Simulation summary

Calculations on CH3O overlayer on NiAl(110) with both Al and Ni exposed (0.94 nm² of surface per periodic cell) with rev-vdW-DF2 (remark: not checked against measurements; the surface itself rearranges; at best metastable in rev-vdW-DF2) yield a mean formation energy per adsorbate (11.7 per nm², against CH4(g), H2O(g) and H2(g)) of 0.65 eV.
Calculations on CH3O-covered Al-terminated Al3Ti(110) (1.4 nm² of surface per periodic cell) with optB88-vdW//rev-vdW-DF2 (remark: not checked against measurements; the surface itself rearranges; at best metastable in rev-vdW-DF2; may be far too high, as forms that rebuild the surface were set aside) yield a mean formation energy per adsorbate (13.6 per nm², against CH4(g), H2O(g) and H2(g)) of 0.23 eV.
Calculations on a layer of adsorbed SiCl on the Si-terminated PtSi(011) slab (axes labelled so that b < a < c) (1.58 nm² of surface per periodic cell) with r2SCAN+rVV10//rev-vdW-DF2 (remark: not checked against measurements; the surface itself rearranges) yield a mean formation energy per adsorbate (7.6 per nm², against SiH4(g), HCl(g) and H2(g)) of -1.34 eV.
With RPBE//rev-vdW-DF2, we obtain for an adlayer of atomic O on Ni-terminated δ-Ni2Si(100) (axes b < a < c) (1.05 nm² of surface per periodic cell) (remark: not checked against measurements; the surface itself rearranges) a mean formation energy per adsorbate (7.6 per nm², against O2(g)) of -2.06 eV and a mean formation energy per adsorbate (9.6 per nm², against O2(g)) of -2.00 eV.
With RPBE//rev-vdW-DF2, we obtain for an adlayer of TiCp on Si-terminated C49-TiSi2(021) (axes a < c < b) (1.36 nm² cell) (remark: not checked against measurements; at best metastable in rev-vdW-DF2) a mean formation energy per adsorbate (4.4 per nm², against Ti(s), CH4(g) and H2(g)) of 5.79 eV.
Calculations on CN-covered Si-terminated tetragonal MoSi2(112) (1.24 nm² of surface per periodic cell) with RPBE//rev-vdW-DF2 (remark: not checked against measurements; the surface itself rearranges; at best metastable in rev-vdW-DF2; may be far too high, as forms that rebuild the surface were set aside) yield a mean formation energy per adsorbate (14.5 per nm², against CH4(g), NH3(g) and H2(g)) of 3.47 eV.
With RPBE//rev-vdW-DF2, we obtain for N(CH3)2 overlayer on CoSi(100) with both Co and Si exposed (1.17 nm² of surface per periodic cell) (remark: not checked against measurements) a mean formation energy per adsorbate (0.9 per nm², against CH4(g), NH3(g) and H2(g)) of 1.93 eV, a mean formation energy per adsorbate (1.7 per nm², against CH4(g), NH3(g) and H2(g)) of 1.96 eV, a mean formation energy per adsorbate (2.6 per nm², against CH4(g), NH3(g) and H2(g)) of 2.07 eV, a mean formation energy per adsorbate (3.4 per nm², against CH4(g), NH3(g) and H2(g)) of 2.18 eV, a mean formation energy per adsorbate (4.3 per nm², against CH4(g), NH3(g) and H2(g)) of 2.33 eV and a mean formation energy per adsorbate (5.1 per nm², against CH4(g), NH3(g) and H2(g)) of 2.71 eV.
Calculations on an adsorption layer of CN on the (210) facet of HfSi (silicon termination, cell edges b < c < a) (1.07 nm² of surface per periodic cell) with rev-vdW-DF2 (remark: not checked against measurements; the surface itself rearranges) yield a mean formation energy per adsorbate (6.5 per nm², against CH4(g), NH3(g) and H2(g)) of 2.28 eV.
With r2SCAN+rVV10//rev-vdW-DF2, we obtain for SiCl-covered Si-terminated tetragonal WSi2(112) (1.24 nm² of surface per periodic cell) (remark: not checked against measurements; the surface itself rearranges; at best metastable in rev-vdW-DF2) a mean formation energy per adsorbate (9.6 per nm², against SiH4(g), HCl(g) and H2(g)) of -1.08 eV.
With RPBE//rev-vdW-DF2, we obtain for an adlayer of atomic H on Al/Cu-terminated θ-CuAl2(101) (1.41 nm² cell) (remark: not checked against measurements) a mean formation energy per adsorbate (0.7 per nm², against H2(g)) of -0.17 eV, a mean formation energy per adsorbate (4.3 per nm², against H2(g)) of -0.18 eV, a mean formation energy per adsorbate (6.4 per nm², against H2(g)) of -0.09 eV and a mean formation energy per adsorbate (21.3 per nm², against H2(g)) of 0.13 eV.
Calculations on O/Ir(111) adlayer system with atomic O (1.03 nm² of surface per periodic cell) with RPBE//rev-vdW-DF2 (remark: the surface itself rearranges) yield a mean formation energy per adsorbate (15.5 per nm², against O2(g)) of -0.65 eV.
Calculations on an adlayer of RuCp on Al-terminated RuAl(100) (1.07 nm² of surface per periodic cell) with r2SCAN+rVV10//rev-vdW-DF2 (remark: not checked against measurements) yield a mean formation energy per adsorbate (0.9 per nm², against Ru(s), CH4(g) and H2(g)) of 5.60 eV, a mean formation energy per adsorbate (1.9 per nm², against Ru(s), CH4(g) and H2(g)) of 5.52 eV, a mean formation energy per adsorbate (2.8 per nm², against Ru(s), CH4(g) and H2(g)) of 5.52 eV and a mean formation energy per adsorbate (3.7 per nm², against Ru(s), CH4(g) and H2(g)) of 5.73 eV.
Calculations on an adsorbed CN layer on N-terminated ε-phase TaN(10-11) (1.12 nm² of surface per periodic cell) with RPBE//rev-vdW-DF2 (remark: not checked against measurements) yield a mean formation energy per adsorbate (0.9 per nm², against CH4(g), NH3(g) and H2(g)) of 1.50 eV, a mean formation energy per adsorbate (1.8 per nm², against CH4(g), NH3(g) and H2(g)) of 1.53 eV, a mean formation energy per adsorbate (3.6 per nm², against CH4(g), NH3(g) and H2(g)) of 1.78 eV, a mean formation energy per adsorbate (4.5 per nm², against CH4(g), NH3(g) and H2(g)) of 1.99 eV, a mean formation energy per adsorbate (5.4 per nm², against CH4(g), NH3(g) and H2(g)) of 2.19 eV and a mean formation energy per adsorbate (7.1 per nm², against CH4(g), NH3(g) and H2(g)) of 2.57 eV.
With optB88-vdW//rev-vdW-DF2, we obtain for a layer of adsorbed C5H5 on a Co(0001) slab (0.85 nm² of surface per periodic cell) (remark: not checked against measurements; a forced packing, past saturation) a mean formation energy per adsorbate (4.7 per nm², against CH4(g) and H2(g)) of 5.52 eV.
Calculations on Br adatom layer on Al3Sc(111) terminated by both Al and Sc atoms (1.16 nm² of surface per periodic cell) with r2SCAN+rVV10//rev-vdW-DF2 (remark: not checked against measurements) yield a mean formation energy per adsorbate (6.9 per nm², against Br2(g)) of -2.30 eV, a mean formation energy per adsorbate (7.7 per nm², against Br2(g)) of -2.24 eV and a mean formation energy per adsorbate (10.3 per nm², against Br2(g)) of -1.98 eV.
With r2SCAN+rVV10//rev-vdW-DF2, we obtain for an adlayer of Me-amd on Si-terminated NiSi2(111) (1.54 nm² cell, Me-amd: N,N'-dimethylacetamidinate) (remark: not checked against measurements; at best metastable in rev-vdW-DF2; a forced packing, past saturation) a mean formation energy per adsorbate (4.6 per nm², against CH4(g), NH3(g) and H2(g)) of 4.74 eV.
With rev-vdW-DF2, we obtain for an adlayer of SiH3 on Si/Ti-terminated Ti5Si3(0001) (1.44 nm² cell) (remark: not checked against measurements) a mean formation energy per adsorbate (4.2 per nm², against SiH4(g) and H2(g)) of -1.36 eV and a mean formation energy per adsorbate (5.6 per nm², against SiH4(g) and H2(g)) of -1.13 eV.
Calculations on the ruthenium (10-15) surface with adsorbed BH (1.35 nm² of surface per periodic cell) with RPBE//rev-vdW-DF2 (remark: lies above a mixture of thinner and denser layers in rev-vdW-DF2) yield a mean formation energy per adsorbate (8.9 per nm², against BH3(g) and H2(g)) of -1.63 eV.
Calculations on the platinum (111) surface with adsorbed CHC (1.29 nm² of surface per periodic cell) with optB88-vdW//rev-vdW-DF2 yield a mean formation energy per adsorbate (0.8 per nm², against CH4(g) and H2(g)) of 3.05 eV.
With optB88-vdW//rev-vdW-DF2, we obtain for the SiF adlayer on the Si-terminated RhSi(011) surface (MnP-type structure, axes b < a < c) (1.58 nm² of surface per periodic cell) (remark: not checked against measurements) a mean formation energy per adsorbate (0.6 per nm², against HF(g), SiH4(g) and H2(g)) of -1.81 eV, a mean formation energy per adsorbate (2.5 per nm², against HF(g), SiH4(g) and H2(g)) of -2.06 eV, a mean formation energy per adsorbate (5.1 per nm², against HF(g), SiH4(g) and H2(g)) of -1.98 eV, a mean formation energy per adsorbate (7.6 per nm², against HF(g), SiH4(g) and H2(g)) of -1.78 eV and a mean formation energy per adsorbate (10.1 per nm², against HF(g), SiH4(g) and H2(g)) of -1.59 eV.
With rev-vdW-DF2, we obtain for a layer of surface-bound SiF on (010)-oriented NiSi with nickel–silicon termination (unit cell with b < a < c) (1.16 nm² of surface per periodic cell) (remark: not checked against measurements; the surface itself rearranges; at best metastable in rev-vdW-DF2; a forced packing, past saturation) a mean formation energy per adsorbate (13.9 per nm², against HF(g), SiH4(g) and H2(g)) of -1.19 eV.
With optB88-vdW//rev-vdW-DF2, we obtain for an adlayer of atomic Al on Al/Co-terminated CoAl(110) (0.91 nm² cell) (remark: not checked against measurements) a mean formation energy per adsorbate (1.1 per nm², against Al(s)) of -0.60 eV, a mean formation energy per adsorbate (4.4 per nm², against Al(s)) of -0.60 eV, a mean formation energy per adsorbate (6.6 per nm², against Al(s)) of -0.61 eV, a mean formation energy per adsorbate (8.8 per nm², against Al(s)) of -0.59 eV, a mean formation energy per adsorbate (11.0 per nm², against Al(s)) of -0.56 eV and a mean formation energy per adsorbate (13.2 per nm², against Al(s)) of -0.53 eV.
Calculations on a layer of Ni adatoms on the Ni(111) surface (0.85 nm² of surface per periodic cell) with r2SCAN+rVV10//rev-vdW-DF2 (remark: not checked against measurements; lies above a mixture of thinner and denser layers in rev-vdW-DF2) yield a mean formation energy per adsorbate (4.7 per nm², against Ni(s)) of 0.77 eV, a mean formation energy per adsorbate (7.1 per nm², against Ni(s)) of 0.60 eV, a mean formation energy per adsorbate (9.4 per nm², against Ni(s)) of 0.42 eV, a mean formation energy per adsorbate (11.8 per nm², against Ni(s)) of 0.35 eV, a mean formation energy per adsorbate (14.2 per nm², against Ni(s)) of 0.23 eV and a mean formation energy per adsorbate (16.5 per nm², against Ni(s)) of 0.12 eV.
Calculations on SiF-covered Si-terminated CoSi2(111) (1.12 nm² of surface per periodic cell) with rev-vdW-DF2 (remark: not checked against measurements; the surface itself rearranges; at best metastable in rev-vdW-DF2) yield a mean formation energy per adsorbate (13.5 per nm², against HF(g), SiH4(g) and H2(g)) of -1.11 eV.
With optB88-vdW//rev-vdW-DF2, we obtain for an adlayer of atomic F on Si-terminated TiSi(210) (axes b < c < a) (0.97 nm² cell) (remark: not checked against measurements) a mean formation energy per adsorbate (1.0 per nm², against F2(g)) of -4.25 eV and a mean formation energy per adsorbate (4.1 per nm², against F2(g)) of -4.16 eV.
With optB88-vdW//rev-vdW-DF2, we obtain for an adlayer of NH2 on Al-terminated γ-TiAl(110) (1.37 nm² cell) (remark: not checked against measurements; the surface itself rearranges) a mean formation energy per adsorbate (5.8 per nm², against NH3(g) and H2(g)) of -0.90 eV and a mean formation energy per adsorbate (8.8 per nm², against NH3(g) and H2(g)) of -0.83 eV.
Calculations on an adlayer of MoCp on Mo(321) (1.67 nm² of surface per periodic cell) with r2SCAN+rVV10//rev-vdW-DF2 (remark: not checked against measurements) yield a mean formation energy per adsorbate (0.6 per nm², against Mo(s), CH4(g) and H2(g)) of 4.33 eV, a mean formation energy per adsorbate (1.2 per nm², against Mo(s), CH4(g) and H2(g)) of 4.11 eV, a mean formation energy per adsorbate (1.8 per nm², against Mo(s), CH4(g) and H2(g)) of 4.19 eV, a mean formation energy per adsorbate (2.4 per nm², against Mo(s), CH4(g) and H2(g)) of 4.16 eV, a mean formation energy per adsorbate (3.6 per nm², against Mo(s), CH4(g) and H2(g)) of 4.65 eV and a mean formation energy per adsorbate (4.2 per nm², against Mo(s), CH4(g) and H2(g)) of 4.89 eV.
With rev-vdW-DF2, we obtain for an adlayer of MeCp on Sc/Si-terminated ScSi(010) (axes c < a < b) (1.6 nm² of surface per periodic cell) (remark: not checked against measurements) a mean formation energy per adsorbate (0.6 per nm², against CH4(g) and H2(g)) of 4.27 eV, a mean formation energy per adsorbate (1.3 per nm², against CH4(g) and H2(g)) of 4.26 eV, a mean formation energy per adsorbate (1.9 per nm², against CH4(g) and H2(g)) of 4.31 eV, a mean formation energy per adsorbate (2.5 per nm², against CH4(g) and H2(g)) of 4.40 eV, a mean formation energy per adsorbate (3.1 per nm², against CH4(g) and H2(g)) of 4.74 eV and a mean formation energy per adsorbate (4.4 per nm², against CH4(g) and H2(g)) of 5.29 eV.
With rev-vdW-DF2, we obtain for N(CH3)2-covered Si-terminated TaSi2(10-12) (1.53 nm² of surface per periodic cell) (remark: not checked against measurements; the surface itself rearranges) a mean formation energy per adsorbate (4.6 per nm², against CH4(g), NH3(g) and H2(g)) of 1.09 eV, a mean formation energy per adsorbate (5.2 per nm², against CH4(g), NH3(g) and H2(g)) of 1.27 eV and a mean formation energy per adsorbate (5.9 per nm², against CH4(g), NH3(g) and H2(g)) of 1.50 eV.
Calculations on NH2-covered Si-terminated Mo3Si(110) (1.35 nm² of surface per periodic cell) with optB88-vdW//rev-vdW-DF2 (remark: not checked against measurements; the surface itself rearranges) yield a mean formation energy per adsorbate (11.8 per nm², against NH3(g) and H2(g)) of -0.41 eV and a mean formation energy per adsorbate (14.8 per nm², against NH3(g) and H2(g)) of -0.17 eV.
Calculations on an adlayer of atomic Si on Si-terminated Mo5Si3(110) (1.01 nm² cell) with r2SCAN+rVV10//rev-vdW-DF2 (remark: not checked against measurements; lies above a mixture of thinner and denser layers in rev-vdW-DF2) yield a mean formation energy per adsorbate (9.9 per nm², against SiH4(g) and H2(g)) of -0.16 eV.
Calculations on an adlayer of Cp on Al/Ir-terminated IrAl(110) (1.02 nm² cell) with r2SCAN+rVV10//rev-vdW-DF2 (remark: not checked against measurements; lies above a mixture of thinner and denser layers in rev-vdW-DF2) yield a mean formation energy per adsorbate (2.9 per nm², against CH4(g) and H2(g)) of 5.53 eV.